First-principles data

With r2SCAN+D3(BJ), we obtain for a freestanding sheet of HfTaS2Se2 (P2/m) (1-layer) a DOS near EF (about ±0.2 eV) of 0.355 states/eV per atom.

With HSE06, we obtain for the (110) surface of InGa4Al (C2/m) (11.8 Å film) (remark: doubtful) a DOS near EF (about ±0.2 eV) of 0.311 states/eV per atom.

With PBEsol, we obtain for BaMgCu (P4/nmm) a DOS near EF (about ±0.2 eV) of 0.750 states/eV per atom, an isotropic shear modulus μ (Hill approximation) of 11.38 GPa, a Hill-averaged Young's modulus of 28.44 GPa, an elastic stiffness constant C11 of 42.47 GPa, an elastic stiffness constant C12 of 14.68 GPa and an elastic stiffness constant C13 of 13.96 GPa.

With PBEsol, we obtain for the (11-20) surface of ZrCuSn (P63mc) (8.8 Å film) a DOS near EF (about ±0.2 eV) of 0.671 states/eV per atom.